Computed values

Sc5S2 (C2/c) by r2SCAN+rVV10 => particle elongation (Gibbs–Wulff construction) 1.08, flatness of the crystal's equilibrium form 1.03, percentage of total facet area from the dominant form in the equilibrium morphology 13 %, weighted surface energy γ̄ (Wulff shape) 1.328 J/m², ΔE_f (5 nm particle) -0.938 eV atom⁻¹, particle sphericity from the Wulff construction 0.97
Ti19O30 (P1, No. 1) by DFT-r2SCAN => bulk modulus B_0 213 GPa
LuScO3 (Ibca, No. 73) by G0W0@r2SCAN => calculated E_g (G0W0) 6.31 eV
Sc2BiTe (R-3m, No. 166) by r2SCAN+rVV10 => E_f -1.09 eV atom⁻¹
Si4TeSe3 (Pmn21, No. 31) by r2SCAN+rVV10 => cell volume per atom 22.3 Å3/atom
Sc5PTe4 (R-3m) by r2SCAN+rVV10 => density 5.35 g/cm^3, decomposition energy (negative if stable) 71 meV/atom, cohesion energy 4.86 eV atom⁻¹, N(E_F) 0.60 per eV per atom
Ba8Ti3Nb4O24 (P3m1, No. 156) by DFT-HSE06 => calculated electronic band gap 3.57 eV
LiLa12Ag3Ge4S28 (01-11) (P3, No. 143) by DFT-r2SCAN => E_surf 0.70 J/m²
SmZn12 (001) (I4/mmm, No. 139) by DFT-r2SCAN => E_surf 1.18 J/m²
Tb2MgPd2 (P4/mbm, No. 127) by DFT-r2SCAN (remark: 4f moments left out) => total magnetic moment per atom 0.00 μ_B/atom
YMnSn2 (C2/m, No. 12) by DFT-r2SCAN => density 6.37 g/cm^3, decomposition energy (negative if stable) 164 meV/atom, cohesion energy 3.80 eV atom⁻¹, N(E_F) 0.37 per eV per atom
LaAg(CO3)2 (Pmc21, No. 26) by DFT-HSE06 => total magnetic moment per atom 0.00 μ_B/atom
Cd2ScSbO6 (P21/c, No. 14) by DFT-r2SCAN => shear modulus G 85 GPa, E 220 GPa
α-W2C (P-3m1) by DFT-r2SCAN => bulk modulus B_0 331 GPa
Pr2Pt6Ga (001) (C2/m, No. 12) by RPA, on RPBE's structures => RPA adsorption energy of CO -0.58 eV
CaZrO3 (R3c) by DFT-HSE06 => calculated smallest valence-to-conduction band separation at the same k-point 6.18 eV